DFT results

amorphous indium zinc oxide with an atomic In:Zn ratio of 1:3, Zn atom (bonded to 4 O; 3.12 Å from the defect) at an O vacancy holding one H (charge -1; as H on metal; the missing O was bonded to 1 In and 3 Zn; nearest metals Zn at 1.5 Å, Zn at 1.9 Å, In at 2.2 Å, Zn at 2.7 Å and Zn at 2.9 Å) by r2SCAN meta-GGA (remark: such values missed their lab check; a learned potential made the glass; it may ionize in a larger cell; metals trap two of the electrons, and in HSE06 such forms are almost never as stable as charge +1) → quadrupole coupling C_Q of ⁶⁷Zn -15.6 MHz, field-gradient asymmetry η 0.84
non-crystalline In–Ga–Zn oxide with [In]:[Ga]:[Zn] = 2:1:3, Zn atom (bonded to 4 O; 1.77 Å from the defect) at an O vacancy (charge +2; the missing O was bonded to 2 In and 2 Zn; nearest metals Zn at 1.8 Å, In at 2.6 Å, Zn at 2.6 Å, In at 2.7 Å and In at 3.4 Å) by LAK on r2SCAN geometries (remark: such values missed their lab check; a learned potential made the glass; includes a lasting rearrangement of the glass) → quadrupole coupling C_Q of ⁶⁷Zn 19.6 MHz
amorphous gallium zinc oxide with an atomic Ga:Zn ratio of 1:1, Zn atom (bonded to 5 O; to 4 O without the defect; 3.59 Å from the defect) at interstitial H (charge -1; as a hydroxyl; nearest metals Zn at 2.4 Å, Ga at 2.5 Å, Ga at 2.6 Å, Zn at 2.7 Å and Ga at 3.0 Å) by HSE06 on r2SCAN geometries (remark: such values missed their lab check; a learned potential made the glass; metals trap two of the electrons; includes a lasting rearrangement of the glass) → quadrupole coupling C_Q of ⁶⁷Zn 29.1 MHz
amorphous In-Zn oxide (In:Zn = 1:2), Zn atom (bonded to 4 O at 1.90 to 1.99 Å) (the lower in coupling of 2 such), defect-free, quenched sample 5 by LAK on r2SCAN geometries (remark: such values missed their lab check; a learned potential made the glass) → quadrupole coupling C_Q of ⁶⁷Zn 13.4 MHz
amorphous gallium zinc oxide with an atomic Ga:Zn ratio of 1:2, Zn atom (with a share of the trapped electrons; neighbours O at 1.90, 1.97 and 2.20 Å; nearest metal Zn at 2.37 Å; 2.38 Å from the defect) at interstitial H (charge -1; as a hydroxyl; nearest metals Zn at 2.4 Å, Zn at 2.4 Å, Ga at 2.5 Å, Zn at 2.9 Å and Zn at 3.1 Å) by LAK on r2SCAN geometries (remark: such values missed their lab check; a learned potential made the glass; metals trap two of the electrons, and in HSE06 such forms are almost never as stable as charge +1; includes a lasting rearrangement of the glass) → quadrupole coupling C_Q of ⁶⁷Zn 24.6 MHz, field-gradient asymmetry η 0.83
amorphous Ga-Zn oxide (Ga:Zn = 1:5), Zn atom (bonded to 4 O; 3.24 Å from the defect) at an O vacancy holding one H (charge -1; as H on metal; the missing O was bonded to 1 Ga and 3 Zn; nearest metals Ga at 1.7 Å, Zn at 1.8 Å, Zn at 2.3 Å, Zn at 2.6 Å and Zn at 3.1 Å) by r2SCAN meta-GGA (remark: such values missed their lab check; a learned potential made the glass; it may ionize in a larger cell; metals trap two of the electrons, and in HSE06 such forms are almost never as stable as charge +1) → quadrupole coupling C_Q of ⁶⁷Zn 18.7 MHz, field-gradient asymmetry η 0.83
amorphous gallium zinc oxide with an atomic Ga:Zn ratio of 2:1, Zn atom (bonded to 4 O; 3.09 Å from the defect) at interstitial H (charge +1; as a hydroxyl; nearest metals Ga at 2.3 Å, Zn at 2.6 Å, Zn at 2.6 Å, Ga at 3.1 Å and Zn at 3.1 Å) by HSE06 on r2SCAN geometries (remark: such values missed their lab check; a learned potential made the glass) → quadrupole coupling C_Q of ⁶⁷Zn -24.8 MHz
amorphous In-Ga-Zn oxide (In:Ga:Zn = 2:1:2), Zn atom (bonded to 4 O; 2.76 Å from the defect) at interstitial H (charge +1; as a hydroxyl; nearest metals Ga at 2.5 Å, Ga at 2.5 Å, Zn at 2.6 Å, In at 2.7 Å and In at 2.7 Å) by LAK on r2SCAN geometries (remark: such values missed their lab check; a learned potential made the glass; includes a lasting rearrangement of the glass) → quadrupole coupling C_Q of ⁶⁷Zn 14.0 MHz
non-crystalline In–Ga–Zn oxide with [In]:[Ga]:[Zn] = 1:2:1, Zn atom (bonded to 4 O; 2.83 Å from the defect) at interstitial H (charge -1; as a hydroxyl; nearest metals Zn at 2.3 Å, Zn at 2.4 Å, Ga at 2.6 Å, Zn at 2.8 Å and Ga at 3.1 Å) by HSE06 on r2SCAN geometries (remark: such values missed their lab check; a learned potential made the glass; metals trap two of the electrons, and in HSE06 such forms are almost never as stable as charge +1) → quadrupole coupling C_Q of ⁶⁷Zn 20.7 MHz
non-crystalline In–Ga–Zn oxide with [In]:[Ga]:[Zn] = 3:1:1, Zn atom (bonded to 4 O; 3.66 Å from the defect) at interstitial H (charge -1; as H on metal; nearest metals Zn at 1.6 Å, In at 2.3 Å, In at 2.6 Å, Zn at 3.7 Å and Ga at 3.7 Å) by r2SCAN meta-GGA (remark: such values missed their lab check; a learned potential made the glass; usually not the lowest form at this charge; includes a lasting rearrangement of the glass) → quadrupole coupling C_Q of ⁶⁷Zn -31.3 MHz, field-gradient asymmetry η 0.18
amorphous In-Zn oxide (In:Zn = 1:5), Zn atom (bonded to 4 O; 3.60 Å from the defect) at an O vacancy holding one H (charge +1; as H on metal; the missing O was bonded to 1 In and 3 Zn; nearest metals Zn at 2.0 Å, Zn at 2.2 Å, In at 2.6 Å, Zn at 2.7 Å and Zn at 3.2 Å) by HSE06 on r2SCAN geometries (remark: such values missed their lab check; a learned potential made the glass) → quadrupole coupling C_Q of ⁶⁷Zn 18.1 MHz
amorphous indium zinc oxide with an atomic In:Zn ratio of 5:1, Zn atom (bonded to 5 O; to 4 O without the defect; 2.50 Å from the defect) at interstitial H (charge +1; as a hydroxyl; nearest metals Zn at 2.5 Å, In at 2.6 Å, In at 2.6 Å, In at 3.0 Å and Zn at 3.2 Å) by LAK on r2SCAN geometries (remark: such values missed their lab check; a learned potential made the glass) → quadrupole coupling C_Q of ⁶⁷Zn 16.2 MHz
amorphous In-Ga-Zn oxide (In:Ga:Zn = 1:3:2), Zn atom (bonded to 4 O at 1.94 to 2.00 Å), defect-free, quenched sample 8 by r2SCAN with semicore states (remark: such values missed their lab check; a learned potential made the glass; the sign means little, as η is near 1) → quadrupole coupling C_Q of ⁶⁷Zn 7.8 MHz
amorphous gallium zinc oxide with an atomic Ga:Zn ratio of 5:1, Zn atom (bonded to 4 O; 2.81 Å from the defect) at an O vacancy (charge 0; the missing O was bonded to 3 Ga; nearest metals Ga at 1.6 Å, Ga at 1.7 Å, Ga at 2.1 Å, Zn at 2.8 Å and Ga at 3.0 Å) by r2SCAN meta-GGA (remark: such values missed their lab check; a learned potential made the glass) → quadrupole coupling C_Q of ⁶⁷Zn 17.3 MHz, field-gradient asymmetry η 0.72
non-crystalline In–Ga–Zn oxide with [In]:[Ga]:[Zn] = 2:1:1, Zn atom (neighbours O at 1.89, 1.91 and 2.06 Å; H at 1.66 Å; nearest metal In at 2.88 Å; 1.66 Å from the defect) at an O vacancy with one H 3.4 Å away (charge -1; as H on metal; the missing O was bonded to 3 In and 1 Zn; the metals nearest to the vacant site are Ga at 1.6 Å, In at 1.7 Å, In at 2.4 Å, Zn at 3.0 Å and In at 3.6 Å) by r2SCAN meta-GGA (remark: such values missed their lab check; a learned potential made the glass; metals trap two of the electrons, and in HSE06 such forms are almost never as stable as charge +1) → quadrupole coupling C_Q of ⁶⁷Zn -24.7 MHz, field-gradient asymmetry η 0.70
non-crystalline In–Ga–Zn oxide with [In]:[Ga]:[Zn] = 2:3:1, Zn atom (bonded to 4 O; 3.46 Å from the defect) at an O vacancy (charge +2; the missing O was bonded to 1 In and 2 Ga; nearest metals Ga at 2.4 Å, In at 2.5 Å, Ga at 3.4 Å, In at 3.4 Å and Ga at 3.4 Å) by LAK on r2SCAN geometries (remark: such values missed their lab check; a learned potential made the glass; includes a lasting rearrangement of the glass) → quadrupole coupling C_Q of ⁶⁷Zn -26.8 MHz
amorphous In-Zn oxide (In:Zn = 2:1), Zn atom (bonded to 4 O; 2.52 Å from the defect) at interstitial H (charge -1; as a hydroxyl; nearest metals Zn at 2.5 Å, In at 2.5 Å, Zn at 2.5 Å, In at 2.9 Å and Zn at 3.1 Å) by LAK on r2SCAN geometries (remark: such values missed their lab check; a learned potential made the glass; it may ionize in a larger cell; metals trap two of the electrons, and in HSE06 such forms are almost never as stable as charge +1) → quadrupole coupling C_Q of ⁶⁷Zn -27.6 MHz
non-crystalline In–Ga–Zn oxide with [In]:[Ga]:[Zn] = 1:3:6, Zn atom (bonded to 4 O at 1.92 to 2.08 Å), melt-quench model no. 5, without defects by r2SCAN with semicore states (remark: such values missed their lab check; a learned potential made the glass) → quadrupole coupling C_Q of ⁶⁷Zn 21.7 MHz
non-crystalline In–Ga–Zn oxide with [In]:[Ga]:[Zn] = 5:1:6, Zn atom (bonded to 3 O and 1 H; to 4 O without the defect; 1.72 Å from the defect) at an O vacancy with one H 3.2 Å away (charge -1; as H on metal; the missing O was bonded to 1 In, 1 Ga and 1 Zn; the metals nearest to the vacant site are In at 1.7 Å, In at 2.0 Å, In at 2.3 Å, Zn at 2.3 Å and Zn at 3.7 Å) by LAK on r2SCAN geometries (remark: such values missed their lab check; a learned potential made the glass; the structure isn't a minimum in HSE06; metals trap two of the electrons, and in HSE06 such forms are almost never as stable as charge +1) → quadrupole coupling C_Q of ⁶⁷Zn 33.8 MHz
amorphous In-Ga-Zn oxide (In:Ga:Zn = 1:1:4), Zn atom (bonded to 4 O; 3.91 Å from the defect) at an O vacancy (charge 0; the missing O was bonded to 4 Zn; nearest metals Zn at 1.6 Å, Zn at 1.7 Å, Zn at 1.8 Å, Zn at 1.8 Å and Ga at 3.5 Å) by HSE06 on r2SCAN geometries (remark: such values missed their lab check; a learned potential made the glass) → quadrupole coupling C_Q of ⁶⁷Zn 12.3 MHz
amorphous indium zinc oxide with an atomic In:Zn ratio of 1:1, Zn atom (bonded to 4 O; 3.65 Å from the defect) at interstitial H (charge -1; as H on metal; nearest metals In at 1.9 Å, Zn at 2.0 Å, In at 2.2 Å, In at 3.0 Å and In at 3.4 Å) by r2SCAN meta-GGA (remark: such values missed their lab check; a learned potential made the glass; usually not the lowest form at this charge; includes a lasting rearrangement of the glass) → quadrupole coupling C_Q of ⁶⁷Zn 18.5 MHz, field-gradient asymmetry η 0.43